Calculated properties

DFT-r2SCAN predicts that interstitial B at the coincidence interface of Si-terminated NiSi2(111) with O-terminated α-quartz SiO2(0001) (one solute atom per 0.88 nm², matched at 7:4 surface cells, rotated by 19.1°, SiO2 strained by 2.4% and 2.4%) (remark: not checked against measurements; an idealized interface, with no sites tried inside the SiO2; the partner has distorted; may depend strongly on the coverage; the conductor would break within itself first; the bare oxygen-rich face may have a lower form) has a bulk-to-free-surface segregation energy of an interstitial solute, bulk NiSi₂ to NiSi₂ fracture surface (negative ⇒ segregation favoured) of -3.78 eV.